When a (11-20) film of LaCuO2 (about 8 Å thick, with In for the outermost La) is calculated with revTPSS, the ionization potential is 5.0 eV.

When In_Sn in zinc-blende SnGe (substitution level 1/16) is calculated with DFT (LDA) (remark: doubtful), the density of states within about 0.4 eV of the Fermi level is 0.120 states/eV per atom.